Calculated properties

Compound, System, Theory, Remark, Shortest bond from adsorbate O to surface La [angstrom], Shortest bond from adsorbate H to surface La [angstrom], "r_min(H···O), hydrogen bond O–H···O with adsorbate as H donor [angstrom]", Largest change in O-H bond length on adsorption [angstrom], Largest change in C-H bond length on adsorption [angstrom], Largest change in C-O bond length on adsorption [angstrom]
MeOH adsorbed on bare hexagonal La2O3(0001), "undissociated, 0.83 molecules/nm²", r2SCAN+rVV10, "at best metastable, as a reacted form is lower in r2SCAN+rVV10", 2.64, 2.60, 1.66, 0.040, 0.003, 0.001